DFT results

Ce4AmN5 (cerium americium nitride) (#139) by r²SCAN → interband imaginary permittivity ε″ at 3 eV 7.8, interband imaginary permittivity ε″ at 5 eV 4.8